First-principles data

the (1 0 0) triuranium octaoxide surface (Cmmm) (thickness t = 6.9 Å) was studied in r2SCAN meta-GGA, where its net spin moment equals 0.18 Bohr magnetons per atom.

A (110) film of RuIr8 (approximately 12 Å thick, {100} in cubic notation, with cobalt replacing the outermost iridium) was studied in r2SCAN meta-GGA, where its net spin moment equals 0.85 Bohr magnetons per atom.